DFT results

Crystal; Space group; Case; Theory; Result
VWC; Pmn21; +1.6% uniaxial strain along [100], other dimensions held; RPBE; D(E) averaged from about 0.2 eV below to about 0.2 eV above EF 0.545 states/eV per atom
W2Mo2SSe7; P3m1; -; PBE+D3(BJ); CBM effective mass 0.64 m_e
InGa2AlP4; R3m; -; r2SCAN; cell volume per atom 21.7 Å3/atom
Na2TiMoO6; R3; -3% biaxial strain in the (0001) plane; PBEsol; ε⊥ (normal to the (0001) plane) 2.217 %